{"compound": "ordered Mg0.5Zn1.5LaIn2", "space_group": "P-4m2", "system": "neutral In-site vacancy (site 1 of 3), 30-atom cell", "method": "hybrid DFT (HSE06)", "density of states N(E) averaged over approximately EF ± 0.4 eV [states/eV per atom]": 0.316}
{"compound": "ordered HfS0.5Te1.5", "space_group": "C2/m", "method": "DFT-LDA", "density of states N(E) averaged over approximately EF ± 0.4 eV [states/eV per atom]": 0.241}
{"compound": "YAg8Al4", "space_group": "C2/m", "method": "DFT (PBEsol)", "density of states N(E) averaged over approximately EF ± 0.4 eV [states/eV per atom]": 0.343}
{"compound": "D022 NbPd3", "space_group": "I4/mmm", "system": "Re incorporated on the Pd sublattice (site 1 of 2), 1 in 27", "method": "rev-vdW-DF2", "density of states N(E) averaged over approximately EF ± 0.4 eV [states/eV per atom]": 0.574}
{"compound": "VMnCo2", "space_group": "Fm-3m", "method": "DFT (PBEsol)", "density of states N(E) averaged over approximately EF ± 0.4 eV [states/eV per atom]": 0.882, "spin polarisation near the Fermi level [%]": 28.37, "largest local spin magnetic moment μ_spin [μ_B]": 2.945}
{"compound": "MnCoPd6", "space_group": "P4/mmm", "system": "neutral Pd-site vacancy (next to 4 Mn and 8 Pd), 32-atom cell", "method": "hybrid DFT (HSE06)", "density of states N(E) averaged over approximately EF ± 0.4 eV [states/eV per atom]": 0.493, "spin polarisation near the Fermi level [%]": -44.73, "net spin magnetic moment per cell [μ_B]": 33.35, "largest local spin magnetic moment μ_spin [μ_B]": 4.459}
{"compound": "La2Rh4InSn3", "space_group": "P-4m2", "method": "r2SCAN+SOC", "density of states N(E) averaged over approximately EF ± 0.4 eV [states/eV per atom]": 0.678}
{"compound": "Pt3Al", "space_group": "P4/mbm", "system": "Cu substituting for Pt (site 2 of 3), 1 in 24", "method": "hybrid DFT (HSE06)", "density of states N(E) averaged over approximately EF ± 0.4 eV [states/eV per atom]": 0.371}
{"compound": "HfRh2Ga", "space_group": "I4/mmm", "system": "neutral Rh-site vacancy, 32-atom cell", "method": "DFT (r2SCAN)", "density of states N(E) averaged over approximately EF ± 0.4 eV [states/eV per atom]": 0.336}
{"compound": "Sc3N2", "space_group": "P-3m1", "system": "neutral Sc-site vacancy (3-fold site), 35-atom cell", "method": "DFT (PBEsol)", "density of states N(E) averaged over approximately EF ± 0.4 eV [states/eV per atom]": 0.429}
{"compound": "MgZrGa6", "space_group": "P4/mmm", "method": "v2-sregTM", "density of states N(E) averaged over approximately EF ± 0.4 eV [states/eV per atom]": 0.364}
{"compound": "LTO La2CuO4", "system": "Sc incorporated on the La sublattice, 1 in 8", "method": "DFT (r2SCAN)", "density of states N(E) averaged over approximately EF ± 0.4 eV [states/eV per atom]": 0.152}
{"compound": "Ni6HfGe4", "space_group": "P-6m2", "system": "Fe incorporated on the Ni sublattice (11-fold site), 1 in 18", "method": "r2SCAN+rVV10", "density of states N(E) averaged over approximately EF ± 0.4 eV [states/eV per atom]": 0.495}
{"compound": "rock-salt InAs", "system": "P incorporated on the As sublattice, 1 in 16", "method": "hybrid DFT (HSE06)", "density of states N(E) averaged over approximately EF ± 0.4 eV [states/eV per atom]": 0.481}
{"compound": "RhCo2Al4", "space_group": "R-3m", "method": "hybrid DFT (HSE06)", "density of states N(E) averaged over approximately EF ± 0.4 eV [states/eV per atom]": 0.434}
{"compound": "CrPtPd6", "space_group": "P4/mmm", "system": "neutral Pd vacancy (site 1 of 2), 32-atom cell", "method": "hybrid DFT (HSE06)", "density of states N(E) averaged over approximately EF ± 0.4 eV [states/eV per atom]": 0.675, "spin polarisation near the Fermi level [%]": 51.92, "largest local spin magnetic moment μ_spin [μ_B]": 3.729}
{"compound": "Ba2Ag3ZnAl4", "space_group": "P-4m2", "system": "neutral Ag-on-Al antisite (site 1 of 3), 40-atom cell", "method": "DFT (PBEsol)", "density of states N(E) averaged over approximately EF ± 0.4 eV [states/eV per atom]": 0.615}
{"compound": "Pt3Ni5", "space_group": "Cmmm", "system": "Pd substituting for Pt (next to 8 Ni and 4 Pt), 1 in 12", "method": "DFT (r2SCAN)", "density of states N(E) averaged over approximately EF ± 0.4 eV [states/eV per atom]": 1.097, "spin polarisation near the Fermi level [%]": -67.41, "net spin magnetic moment per cell [μ_B]": 22.05, "largest local spin magnetic moment μ_spin [μ_B]": 0.940}
{"compound": "Sr3SbO6", "space_group": "R-3", "system": "Hf incorporated on the Sr sublattice (site 1 of 2), 1 in 12", "method": "hybrid DFT (HSE06)", "density of states N(E) averaged over approximately EF ± 0.4 eV [states/eV per atom]": 0.402}
{"compound": "CoAuAgSn2", "space_group": "P3m1", "system": "neutral Au vacancy, 30-atom cell", "method": "DFT (r2SCAN)", "remark": "doubtful", "density of states N(E) averaged over approximately EF ± 0.4 eV [states/eV per atom]": 0.435, "spin polarisation near the Fermi level [%]": -9.17, "net spin magnetic moment per cell [μ_B]": 1.608, "largest local spin magnetic moment μ_spin [μ_B]": 0.933}
{"compound": "HfNi2Si3", "space_group": "C2/m", "system": "neutral C in an interstitial position, 48-atom cell", "method": "DFT (r2SCAN)", "density of states N(E) averaged over approximately EF ± 0.4 eV [states/eV per atom]": 0.322}
{"compound": "VBr2I", "space_group": "Cmcm", "system": "S substituting for Br, 1 in 16", "method": "DFT-LDA", "density of states N(E) averaged over approximately EF ± 0.4 eV [states/eV per atom]": 0.658, "spin polarisation near the Fermi level [%]": 84.23, "net spin magnetic moment per cell [μ_B]": 14.97, "largest local spin magnetic moment μ_spin [μ_B]": 2.055}
{"compound": "Sc2Ti2BiSb", "space_group": "I4mm", "method": "DFT (PBEsol)", "density of states N(E) averaged over approximately EF ± 0.4 eV [states/eV per atom]": 1.104}
{"compound": "Sr8PtBi5", "space_group": "I-4", "system": "neutral Bi-site vacancy (site 2 of 2), 28-atom cell", "method": "hybrid DFT (HSE06)", "density of states N(E) averaged over approximately EF ± 0.4 eV [states/eV per atom]": 0.145}